First-principles data

Q: What does r2SCAN give for trigonal AgLuMo2O8 in P-3m1, #164 (at 20 GPa)?
A: The effective mass of electrons is 1.37 m₀.

Q: What does optPBE-vdW give for orthorhombic Al2AsB2InSb4 in Imm2, #44?
A: The effective mass of electrons is 0.18 m₀.

Task: estimate the HSE06 result for monoclinic C13H11Br2N2Sb in Cm, #8 (ε_biax = -0.8% in the (001) plane).
Answer: effective mass of electrons 2.95 m₀

Task: estimate the SCAN result for YVO4 in I41/amd (+1% biaxial strain in the (100) plane).
Answer: effective mass of electrons 1.16 m₀